r²SCAN+rVV10 run on α-cristobalite SiO2(101) with 4.9 single silanols per nm², band of the bend of OH bonded to Si (mixed with the Si-O stretch of OH bonded to Si; motion of the slab's own bonds; the higher in wavenumber of 2 such; one mode per cell) at the reacting site before the step O-MoOCl3* + NH3 → O-MoOCl2(NH2)* + HCl (earlier: MoOCl4 binds at O-H and loses Cl as HCl), 1.6 nm² cell (remark: such values missed their lab check in r2SCAN+rVV10) finished: band position (harmonic approximation) = 949 cm-1